Calculated properties

1. orthorhombic LaMnN2 (lanthanum manganese nitride) (#59), (101) slab, outermost layer La, subsurface MnN: r²SCAN (remark: The ionisation energy lies outside the usual range, so it may be wrong) sphere-integrated magnetic moment of the topmost manganese atoms 2.92 Bohr magnetons
2. cubic Pa3Rh3Sb4 (protactinium rhodium antimonide) (#220), Pa vacancy: r²SCAN with HSE06 band edges unpaired electron number in the q = -1 state 0.00, unpaired electron number in the q = -2 state 1, unpaired electron number in the q = -3 state 2